TiMo3S2Te6 (Pm), V substituting for Mo (next to 2 S and 4 Te), 1 in 6
functional: SOGGA11
DOS near EF (about ±0.4 eV): 0.549 states/eV per atom

(100) Zr2FeSi2 surface (P4/mbm), film 6.1 angstroms in thickness
functional: DFT-PBEsol
DOS near EF (about ±0.2 eV): 0.845 states/eV per atom

MgRh2Zn2 (P4/mbm), (100) surface, 13.8 Å film
functional: DFT-r2SCAN
mean nearest-neighbour distance: 2.556 Å
separation of the film's two opposite outermost atomic planes: 12.90 Å
minimum atomic pair distance r_min: 2.488 Å

T′-phase lanthanum cuprate, Cu-site Pb, 1 out of 5
functional: DFT-HSE06
energy of substitution: -0.12 eV

MgCdHgS3 (Imm2)
functional: r2SCAN+rVV10+SOC
CBM effective mass: 0.17 m_e

Pd4Cu3As (I4/mmm), As-site Ge, 1 out of 4
functional: DFT-r2SCAN
lattice parameter a: 4.373 Å
lattice parameter c: 11.39 Å
mean dopant-site bond length (CN = 14): 2.777 Å
relative change in volume per atom: -0.357 %

ZrMnFeP2 (I-4m2), Zr-site Hf, 1 out of 5
functional: DFT-r2SCAN
lattice parameter a: 3.774 Å
lattice parameter c: 9.002 Å
mean dopant-site bond length (CN = 16): 2.920 Å
relative change in volume per atom: -0.316 %

Hf2TiS5Se (Cm), sheet, 1L nanosheet
functional: PET-OMat-S+D3(BJ) (machine-learned potential)
energy of cleavage: 0.42 J/m^2

La2Au3Zn6 (P31m), neutral Au-on-Zn antisite defect (8-fold site), supercell size: 33 atoms
functional: r2SCAN+D4
DOS near EF (about ±0.4 eV): 0.532 states/eV per atom

SnGeSi14 (R3m), neutral Si vacancy (site 9 of 14), 48-atom cell, from the pure elements
functional: DFT-PBEsol
remark: doubtful: it relaxed to a cell whose proportions differ from the given one's by over 8%
E_form: 3.22 eV

(001) In2Sn surface (C2/m), film 19.5 angstroms in thickness
functional: DFT-r2SCAN
surface energy γ: 0.31 J/m^2

FePt2Ni6 (C2/m)
functional: r2SCAN+rVV10
DOS near EF (about ±0.2 eV): 0.879 states/eV per atom
spin polarization around the Fermi energy: -65.04 %
maximum atom-resolved spin moment: 3.204 Bohr magnetons